Li2SrGeS4 (I-42m); DFT-r2SCAN; mean Bader basin volume (Li): 3.9 Å³; mean Bader basin volume (Sr): 19.2 Å³; mean Bader basin volume (Ge): 12.1 Å³; mean Bader basin volume (S): 32.3 Å³
Sr₂Ag₂In (P4/mbm, no. 127); DFT-r2SCAN; mean Bader basin volume (Sr): 20.8 Å³; mean Bader basin volume (Ag): 31.7 Å³; mean Bader basin volume (In): 39.3 Å³
LaFe₂Al₉ (I4₁/amd, no. 141); DFT-r2SCAN; mean Bader basin volume (La): 22.5 Å³; mean Bader basin volume (Fe): 25.9 Å³; mean Bader basin volume (Al): 13.3 Å³
MgWRu2 (Fm-3m); DFT-r2SCAN; mean Bader basin volume (Mg): 4.7 Å³; mean Bader basin volume (W): 15.4 Å³; mean Bader basin volume (Ru): 18.9 Å³
K2Sc2Sb2O (I4/mmm); r2SCAN+rVV10; mean Bader basin volume (K): 22.5 Å³; mean Bader basin volume (Sc): 11.3 Å³; mean Bader basin volume (Sb): 48.2 Å³; mean Bader basin volume (O): 15.7 Å³
Ca₃PdSn₃Ge₂ (P6̄2m, no. 189); DFT-r2SCAN; mean Bader basin volume (Ca): 14.5 Å³; mean Bader basin volume (Pd): 23.3 Å³; mean Bader basin volume (Sn): 28.0 Å³; mean Bader basin volume (Ge): 31.3 Å³
La₂CuAu₃Al₄ (P4̄m2, no. 115); DFT-r2SCAN; mean Bader basin volume (La): 22.2 Å³; mean Bader basin volume (Cu): 20.3 Å³; mean Bader basin volume (Au): 33.1 Å³; mean Bader basin volume (Al): 9.8 Å³
Mg₅Rh₄In (P4/mmm, no. 123); DFT-r2SCAN; mean Bader basin volume (Mg): 5.5 Å³; mean Bader basin volume (Rh): 25.9 Å³; mean Bader basin volume (In): 30.4 Å³
hexagonal WC (P-6m2); DFT-r2SCAN; mean Bader basin volume (W): 11.4 Å³; mean Bader basin volume (C): 9.4 Å³
Sc2InGa (Pmma); DFT-r2SCAN; mean Bader basin volume (Sc): 12.9 Å³; mean Bader basin volume (In): 29.4 Å³; mean Bader basin volume (Ga): 26.7 Å³
YPt₃Ga₄ (P4/mmm, no. 123); DFT-r2SCAN; mean Bader basin volume (Y): 15.7 Å³; mean Bader basin volume (Pt): 24.8 Å³; mean Bader basin volume (Ga): 13.8 Å³
Ba2Mg6ZnIn (R-3m); DFT-r2SCAN; mean Bader basin volume (Ba): 35.4 Å³; mean Bader basin volume (Mg): 15.3 Å³; mean Bader basin volume (Zn): 63.0 Å³; mean Bader basin volume (In): 74.3 Å³
Sc8CP3S4 (R-3m); DFT-r2SCAN; mean Bader basin volume (Sc): 10.4 Å³; mean Bader basin volume (C): 19.9 Å³; mean Bader basin volume (P): 25.8 Å³; mean Bader basin volume (S): 25.1 Å³
RbLiMnCl₄ (P2₁/m, no. 11); r2SCAN+U+rVV10; mean Bader basin volume (Rb): 27.7 Å³; mean Bader basin volume (Li): 3.4 Å³; mean Bader basin volume (Mn): 12.5 Å³; mean Bader basin volume (Cl): 31.4 Å³
LuVF6 (C2/m); r2SCAN+U; mean Bader basin volume (Lu): 11.9 Å³; mean Bader basin volume (V): 7.8 Å³; mean Bader basin volume (F): 16.5 Å³
Li3Ce2ScSe6 (C2/m); DFT-r2SCAN; mean Bader basin volume (Li): 4.2 Å³; mean Bader basin volume (Ce): 20.8 Å³; mean Bader basin volume (Sc): 11.1 Å³; mean Bader basin volume (Se): 37.1 Å³